First-principles data

Compound & Space group & System & Method & Result \\
\hline
Ba$_3$TaSe$_6$ (barium tantalum selenide) & C2/m & - & PBEsol & volume 30 Å³/atom \\
Nb$_3$CrN$_3$ (niobium chromium nitride) & Immm & - & WC & net magnetic moment 0.1 μB/atom \\
Hf2Pb2C & R-3m & - & r²SCAN & density of states within about 0.2 eV of the Fermi level 0.646 states/eV per atom \\
Ca2Ir3Sn & R-3m & - & rMS-RPBEl & formation energy -0.4 eV/atom \\
K$_2$NaBi intermetallic & P6$_3$/mmc & - & PET-MAD-S 1.6 (machine-learned potential) & volume 40 Å³/atom \\
Ti$_8$Fe$_6$IrPt intermetallic & I4/mmm & - & HSE06 & density of states within about 0.4 eV of the Fermi level 0.383 states/eV per atom \\
Ag$_8$Sn$_3$ intermetallic & C2/m & - & HSE06 & density of states within about 0.4 eV of the Fermi level 0.265 states/eV per atom \\
Nb$_3$IrPdIn$_3$ intermetallic & P$\bar{6}$ & - & PBEsol & calculated band gap 0.0 eV \\
MgNi$_2$Al intermetallic & P6$_3$/mmc & - & SCAN & density of states within about 0.2 eV of the Fermi level 0.534 states/eV per atom; energy relative to the P4/mmm structure 129.9 meV/atom \\
NaAgTa$_2$N$_4$ (sodium silver tantalum nitride) & C2 & C2 ordered phase & r²SCAN & formation energy -0.8 eV/atom \\
B$_6$Bi & R$\bar{3}$m & - & HSE06@PBE & calculated band gap 1.5 eV \\
MgWN$_2$ (magnesium tungsten nitride) & P6$_3$/mmc & - & HSE06 & formation energy -1.0 eV/atom \\